Simulation summary

- Pd2Pt2Al3Ge in P1: DFT (PBE) (remark: doubtful: it includes the strain energy of another functional's geometry) formation energy referenced to the R3 phases of Pd4Al3Ge and Pt4Al3Ge -16.00 meV atom⁻¹